## Sm2Au10Al13 (space group I-4m2, No. 119)
r2SCAN results
enthalpy of formation: -0.6 eV per atom

## orthorhombic perovskite SrZrO3 (space group Pnma, No. 62)
r2SCAN results
net spin moment: 0.0 μB per atom